First-principles data

revPBE gives a CuAuSn(0 0 1) slab [I4/mmm] (12.8-Å-thick slab) a work function φ of 4.38 eV. DFT-r2SCAN gives a PtNiAl$_{2}$(1 0 0) slab [I4/mmm] (4.1-Å-thick slab) a work function φ of 4.85 eV. DFT-PBEsol gives an AgP$_{2}$(0 0 1) slab [P2$_{1}$/c] (3.6-Å-thick slab) a work function φ of 5.15 eV. DFT-PBEsol gives a CaGa(1 0 0) slab [Cmcm] (7.9-Å-thick slab) a work function φ of 3.05 eV. DFT-PBEsol gives the (001) surface of NbH [I4/mmm] (9.8 Å film) a work function φ of 3.89 eV. DFT-PBE predicts that an orthorhombic PdSi(0 0 1) slab (9.3-Å-thick slab) has a work function φ of 4.70 eV. PBE+D3(BJ) predicts that a 2D sheet of InSbTe$_{3}$ [C2/m] (2-layer stack) has a work function φ of 4.87 eV. DFT-PBEsol predicts that the (110) surface of BaPbSO6 [F-43m] (8.8 Å film) (remark: doubtful: the cell's symmetry or starting geometry may have kept it from a lower structure) has a work function φ of 5.45 eV. DFT-r2SCAN gives a CaCu$_{2}$Si$_{2}$(1 0 0) slab [I4/mmm] (4.1-Å-thick slab) a work function φ of 3.82 eV. DFT-PBE predicts that a ZrTiNb$_{2}$N$_{4}$(0 1 0) slab [C2/m] (7.8-Å-thick slab) has a work function φ of 3.36 eV. DFT-PBEsol predicts that a (010)-cut slab of NaO$_{2}$ (approx. thickness 8 Å, S instead of the outermost O) has a work function φ of 4.84 eV. DFT-HSE06 predicts that a Te-I(0001) slab (8.0-Å-thick slab) has a work function φ of 5.16 eV. As measured, Te (P3121) has a work function of 4.8 eV (approximate value). revPBE gives a FeB-type HfSi(0 0 1) slab [Pnma] (10.4-Å-thick slab) a work function φ of 3.92 eV. DFT-PBEsol gives a CoCuAl(1 1 0) slab [F$\bar{4}$3m] (5.8-Å-thick slab) a work function φ of 4.78 eV. DFT-PBE predicts that a (001)-cut slab of ZrNi (approx. thickness 8 Å, Al instead of the outermost Ni) has a work function φ of 4.22 eV. rVV10 gives a 2D sheet of GeSb$_{2}$Se$_{2}$Te$_{2}$ [R3m] (2-layer stack) (remark: doubtful) a work function φ of 5.96 eV.